Computed values

Crystal & Case & Functional & Result \\
\hline
Si(110):H (1 H per top Si) & etch step (*Si)(*SiH)2SiH + HF(g) + HF(g) → (*Si)(*SiH)2SiF + HF(g) + H2(g) (HF replacing H, with a second HF as the proton's relay), cell area 1.25 nm² & r2SCAN+rVV10 & Si-F distance at the transition state (a bond that the reaction forms) 1.99 Å; F-H distance at the transition state (a bond that the reaction forms) 1.11 Å; H-H distance at the transition state (a bond that the reaction forms) 0.92 Å; F-H distance at the transition state (a bond that the reaction breaks, shorter of two) 1.18 Å; F-H distance at the transition state (a bond that the reaction breaks, longer of two) 1.26 Å; scissile Si–H bond length in the transition structure 1.70 Å \\
hydroxylated α-cristobalite SiO$_{2}$(101) surface with a single-silanol density of 4.9 OH/nm² & etch step (*CH2)(*O)2SiF + HF(g) → (*O)2SiF2 + *CH3 (HF breaking the Si-C back bond; CH2 in place of one of the site's O neighbours), 1.63 nm² supercell & r2SCAN+rVV10 & interatomic Si-F distance in the activated complex (bond made by the reaction) 1.87 Å; interatomic C-H distance in the activated complex (bond made by the reaction) 1.28 Å; r(F-H) at the TS, bond broken 1.25 Å; r(Si-C) at the TS, bond broken 2.06 Å; ν$_{imag}$ of the transition state (lower bound) 732 cm-1 \\